DFT-r2SCAN predicts that a dilute O-for-C substitution in AlNb4C3 MAX phase (remark: with a chemical potential of -1.01 eV for the replaced atom) has a heat of solution with respect to the pure elemental solute of -3.46 eV.
r²SCAN+rVV10 predicts that the rhombohedral LuTlSe2(10-14) surface (No. 166) (Se-terminated, with TlLu beneath, from the bulk band edges) has an EA of 2.96 eV.
DFT-r2SCAN predicts that the (11-20) surface of Zn3GaAlSe6 (R3) (ending in Se (out of Zn2Se3) over Zn, from the bulk band edges) has an EA of 3.93 eV.
r²SCAN+rVV10 gives the cubic rubidium selenide(111) surface (Rb-terminated, with Se beneath, from the bulk band edges) an ionization energy of 3.23 eV.